According to RPBE, Li migration in bulk Rh (remark: the same calculation in r2SCAN missed its lab check) has a Li_Rh–V_Rh pair migration barrier of 1.55 eV and a migration barrier of the Li interstitial or interstitialcy of 1.52 eV.